Simulation summary

## tetragonal NiBe3Cd4Sn8P16 (I-4)
r²SCAN results
highest magnetic moment on any atom: 0.93 μ_B
saturation magnetic polarisation J_s: 0.00 T
energy gain of the FM state over the most stable alternative spin configuration: -6 meV per magnetic atom

## monoclinic ScMoO2 (C2/c)
r2SCAN+U results
highest magnetic moment on any atom: 2.13 μ_B
saturation magnetic polarisation J_s: 0.00 T
energy gain of the FM state over the most stable alternative spin configuration: -567 meV per magnetic atom